| Crystal | Space group | Method | Remark | net spin moment [Bohr magnetons per atom] |
|---|---|---|---|---|
| Na5Ni2F12 | C2 | r2SCAN+U | the magnetic order is undecided | 0.05 |
| hexagonal RuB3 | P-6m2 | DFT (r2SCAN) | - | 0.00 |
| hexagonal Pb3Ca5 | P63/mcm | r2SCAN+rVV10 | - | 0.00 |
| tetragonal Be2TiC2 | I4/mmm | DFT (r2SCAN) | - | 0.00 |